[r2SCAN+D3(BJ)-ATM] ordered NaAl₀.₅Ga₀.₅Te₂ [I4̄2m, no. 121]: hole eff. mass (directional harmonic avg.) = 0.497 m_e
[r2SCAN] RbK2WS4 [I-42m]: density ρ = 3.326 g/cm³, mean nearest-neighbour (NN) spacing = 2.595 Å, lattice constant a = 7.710 Å, lattice constant c = 7.992 Å, average distance between K and its 4 nearest neighbours = 3.141 Å, average distance between Rb and its 4 nearest neighbours = 3.277 Å
[HSE06] CoPt₂Ni [P4/mmm, no. 123] (remark: doubtful: the run may have ended in a false, metastable or unconverged electronic or spin state): lowest Γ-point phonon frequency excluding acoustic modes (imaginary reported as negative) = 115.8 cm^-1
[WC] LaSc2In2Ga [I4/mmm] (remark: doubtful: it includes the strain energy of another functional's geometry): mixing energy relative to LaSc₂In₃ and LaSc₂Ga₃ in the P4/mmm structure = 22.74 meV per atom
[PBEsol] Rb₂TaSI₅ [I4mm, no. 107], same cell size and shape as Rb₂TaSBr₅ (remark: without LO-TO splitting): top zone-centre optical mode = 472 cm^-1
[PBEsol] LiSrP [P6̄m2, no. 187], +2.4% (112̄0) biaxial strain: calculated minimum direct energy gap = 1.001 eV
[LC-ωPBE] Ba4Ge3O10 [I4/mmm], -0.75% uniaxial strain along [110]: calculated E_gap = 7.6 eV
[HSE06] Sn3PbO6 [R3]: calculated E_gap = 2.3 eV
[r2SCAN] Sr5SeS3Te [Cm]: static εr = 12
[TM] Sc₃Pt₂Zn [P4/mmm, no. 123]: atomic volume = 18 Å³ per atom
[LDA] ordered Cd₀.₂₅Hg₀.₂₅Zn₀.₅S [P4̄2m, no. 111], +3.6% [110]/[001] shear strain: calculated minimum direct energy gap = 0.707 eV
[r2SCAN] SrTe [P6₃/mmc, no. 194], at 6 gigapascals (remark: without LO-TO splitting): top zone-centre optical mode = 187 cm^-1